Calculated properties

CdHgZn2S4 in P3m1, -1% biaxial strain in the (10-10) plane / PBEsol / cell parameter along the c axis: 12.96 angstrom / calculated density: 5.453 g cm⁻³ / average nearest-neighbour interatomic distance: 2.365 angstrom / minimum first-shell coordination distance d_min of Cd: 2.475 angstrom / maximum first-shell bond length around cadmium: 2.495 angstrom / ε⊥ (normal to the (10-10) plane): 1.063 %
Cd2GaTaBi4 in Pmm2 / rev-vdW-DF2 / volume per atom: 36.6 Å3/atom
GeSi11 in Cm / r2SCAN / minimum first-shell coordination distance d_min of Si: 2.344 angstrom / maximum first-shell bond length around silicon: 2.405 angstrom
RuSi2 in Fm-3m, on the lattice of NiSi2 / PW91 / density of states N(E) averaged over approximately EF ± 0.2 eV: 0.621 states/eV per atom / avg. Fermi velocity vF: 6.281 10⁵ m/s
In3GaAl2N6 in Cm, -3% uniaxial strain along [100], other dimensions held / HSE06@PBE / calculated E_gap: 1.83 eV
HfZrO4 in P21/c / PBE (remark: doubtful: it includes the strain energy of another functional's geometry) / ΔEf: -3.48 eV/atom
TaRuCoAl in P4mm / PET-OMAD-S (machine-learned potential) / minimum optical phonon frequency ω_min at the Γ point (imaginary modes negative): 147.3 cm-1
B2 RbCl, +2.4% biaxial strain in the (110) plane / PBEsol / E_strain: 3.296 meV/atom / avg. in-plane stress (+ = tension): 0.769 GPa